Calculated properties

Crystal	Case	Functional	Remark	Result
decomposition of surface-bound N₂H₄ to surface-bound NH₂NH and H on Mo(110) with 5.3 coadsorbed Cl atoms per nm²	slab cell with a surface area of 1.12 nm²	RPBE//rev-vdW-DF2	not checked against measurements; the layer rearranges into a higher form than its reference, and a lower one may exist	reaction energy (each species adsorbed separately) -0.83 eV
elementary step cyclo[CH₂CH₂CH₂CH₂CH]* → cyclo[CH₂CH₂CH₂CHCH]* + H* on the Ir(100) surface	-	RPBE//rev-vdW-DF2	not checked against measurements	reaction energy (each species adsorbed separately) -0.45 eV
the reaction Mo(CO)6* → Mo(CO)5* + CO* on Mo/N-terminated β-Mo2N(001)	-	rev-vdW-DF2	this method puts whole depositions too far uphill	reaction energy (each species adsorbed separately) -1.55 eV
elementary step MoBr₄(ads) + SiI₃(ads) → MoBr₃(ads) + SiBrI₃(ads) on Si-terminated hexagonal MoSi₂(10-11)	-	r2SCAN+rVV10//rev-vdW-DF2	this method puts whole depositions too far uphill; the surface itself rearranges; an adsorbate has partly split	reaction energy (each species adsorbed separately) 1.13 eV
dissociation of adsorbed cyclo[CH(O)CHCHCHCHCH] into adsorbed C₆H₆ and O on the W(110) surface	-	rev-vdW-DF2	not checked against measurements	reaction energy (each species adsorbed separately) -1.84 eV
*Ti(CH₃)Cl₃ → *Ti(CH₂)Cl₃ + *H on Al₃Ti(110) (Al-terminated)	-	r2SCAN+rVV10//rev-vdW-DF2	this method puts whole depositions too far uphill	reaction energy (each species adsorbed separately) 0.47 eV
surface reaction SiHOCH₃* → SiOCH₃* + H* over ZrSi₂(021), Si-terminated, axes c < a < b	-	rev-vdW-DF2	not checked against measurements	reaction energy (each species adsorbed separately) -0.63 eV
Al(CH₃)₃* → Al(CH₃)₂* + CH₃* on θ-CuAl₂(001) (Al-terminated) with 2.2 dmap/nm² preadsorbed	1.83 nm² cell, dmap: 1-dimethylamino-2-propoxide	RPBE//rev-vdW-DF2	this method puts whole depositions too far uphill; the surface itself rearranges	reaction energy (each species adsorbed separately) 1.06 eV
reaction SiH2I2* → SiH2I* + I* on Si-terminated MnP-type RhSi(011) (axes b < a < c) precovered with 4.4 PF3 per nm²	slab cell with a surface area of 1.58 nm²	optB88-vdW//rev-vdW-DF2	not checked against measurements	reaction energy (each species adsorbed separately) -0.19 eV
otherwise unpassivated Ge(001)-(2×1)	reaction PH* → P* + H* (decomposition of an adsorbed fragment; the group's H moves to a surface Ge atom that is two bonds from its site) bridging the two atoms of one dimer (Ge and Ge), in-plane supercell area 2.56 nm²	r2SCAN+rVV10	not checked against measurements; other bonds change too; the surface rearranged as it relaxed	reaction energy 0.63 eV
Hf(NH)F₄(ad) → Hf(HF)NF₃(ad) on HfN(100) (Hf/N-terminated)	-	rev-vdW-DF2	this method puts whole depositions too far uphill	reaction energy (each species adsorbed separately) 2.67 eV
hydroxylated α-Al2O3(0001), with 15.3 bridging OH per nm²	reaction O-H* + Ga2Cl6 → O-Ga2Cl5* + HCl (first ligand exchange), 1.37 nm² cell	r2SCAN+rVV10	not checked against measurements; other bonds change too	reaction energy (from the separated reactants to the separated products) -1.02 eV; reaction energy (from the separated reactants to the adsorbed products, before desorption) -1.77 eV; desorption energy of the gaseous product 0.74 eV
amorphous SiO2 with 4.1 OH per nm²	reaction O-H* + O-Mg(OH)* → (O)2Mg* + H2O (condensation; following O-H* + MgCp2 → O-Mg(C5H5)* + CpH and then O-Mg(C5H5)* + H2O → O-Mg(OH)* + CpH; the grafted Mg is bonded to one O and two OH of the surface), 1.45 nm² cell	RPBE//r2SCAN+rVV10	not checked against measurements; one patch of a glass that a learned potential made; the starting surface has a lower form	reaction energy (to the separated products) 0.59 eV; reaction energy (to the adsorbed products, before desorption) -0.09 eV; desorption energy of the gaseous product 0.68 eV
hydrogenated amorphous silicon, with 10% H (modelled as H12Si108)	reaction Si-Si + HBr → Si-Br + H-Si of one molecule with one Si-Si bond, at one 2.29 Å bond picked as typical, with the attacked Si bonded to 1 H and 3 Si, and the leaving Si to 4 Si at angles of 103°, 113° and 123° to the bond	r2SCAN on r2SCAN+rVV10 geometries	the same calculation in r2SCAN+rVV10 missed its lab check on reaction energies; a learned potential made the glass; other bonds change too; some cells of the glass have a lower form; the attacked bond doesn't fully break	reaction energy (from the free gas and the empty glass, negative if favourable) 1.15 eV
reaction Ta((CH3)3CN)(N(CH3)2)2(NH3)* → Ta((CH3)3CN)(N(CH3)2)2(NH2)* + H* on N-terminated ε-TaN(10-11)	-	RPBE//rev-vdW-DF2	this method puts whole depositions too far uphill	reaction energy (each species adsorbed separately) -1.30 eV
H-covered GaN(0001), with one Sc atom in the nearest like top site that isn't bonded to the site	reaction H* + H* → H2(g) (recombinative desorption) at two neighbouring top atoms (Ga-H and Ga-H), H on three top atoms in four, 1.05 nm² cell	HSE06-D3(BJ)//r2SCAN+rVV10	not checked against measurements; the initial surface has a lower form	reaction energy (to the separated products) 1.59 eV; reaction energy (to the adsorbed products, before desorption) 2.26 eV
(110) face of AlAs, otherwise bare	reaction CH3* + H* → CH4(g) (recombinative desorption) at two bonded surface atoms (Al-CH3 and As-H), A_cell = 1.36 nm²	r2SCAN+rVV10	not checked against measurements	reaction energy (to the separated products) 0.06 eV; reaction energy (to the adsorbed products, before desorption) -0.14 eV; desorption energy of the gaseous product 0.20 eV
surface reaction Pt(CH₂CHCH₂)₂(ads) + O(ads) → Pt(CH₂CHCH₂)(CH₂CCH₂)(ads) + OH(ads) on Pt(111)	-	rev-vdW-DF2	this method puts whole depositions too far uphill	reaction energy (each species adsorbed separately) 0.04 eV
(2×1)-reconstructed Si₀.₅Ge₀.₅(100) surface with each dimer atom terminated by one chlorine atom	etch step (*Ge)GeCl3 + *Si-Cl → *Ge-*Si + GeCl4(g), where the two that stay were already bonded before the step (GeCl4 leaving, with a neighbour's Cl; once the site has reacted with 2 HCl), 1.22 nm² cell, at the germanium atom that initially has bonds of 2.15, 2.15 and 2.16 Å to chlorine and 2.49 Å to germanium and loses the 2.49 Å bond	rev-vdW-DF2//r2SCAN+rVV10	not checked against measurements; includes the strain of a crowded layer; one random arrangement of the alloy	reaction energy (to the separated products, at the best site found) 1.51 eV
bare GaP(110)	etch step *GaF2 + F2(g) → *GaF2-F + F (on 1 P), where F is shared with Ga (F2 splitting its F-F bond; once the site has reacted with 2 F2), 1.25 nm² cell	r2SCAN+rVV10	not checked against measurements; a surface atom is also pulled from its site	reaction energy (from the separated reactants to the product) -6.12 eV
the reaction HCOOH* → HCO* + OH* on Rh(211) precovered with 1.7 hfac per nm²	1.78 nm² cell, hfac: hexafluoroacetylacetonate	rev-vdW-DF2	not checked against measurements; the layer has a lower arrangement that the search missed; the search may have missed a lower arrangement of the layer	reaction energy (each species adsorbed separately) -0.49 eV
dissociation of SiI₂CH₃* into SiICH₃* and I* on the Si-terminated HfSi(210) surface (lattice parameters b < c < a)	-	rev-vdW-DF2	not checked against measurements	reaction energy (each species adsorbed separately) -0.12 eV
surface reaction Si₃H₈* → SiH₃SiH₂SiH₂* + H* on silicon-terminated CoSi₂(111) precovered with 0.7 iPr-dad/nm²	1.49 nm² cell, iPr-dad: 1,4-diisopropyl-1,4-diazabutadiene	optB88-vdW//rev-vdW-DF2	not checked against measurements; an adsorbed state may be short-lived	reaction energy (each species adsorbed separately) -0.80 eV
SiHCl₃* → SiHCl₂* + Cl* over RuSi(110) in the CsCl structure type, Ru/Si-terminated, carrying 16.5 Ru/nm²	slab cell with a surface area of 0.97 nm²	r2SCAN+rVV10//rev-vdW-DF2	not checked against measurements; the program warned about an electronic state; an adsorbed state may be short-lived; it may split as it lands; the surface itself rearranges	reaction energy (each species adsorbed separately) -2.96 eV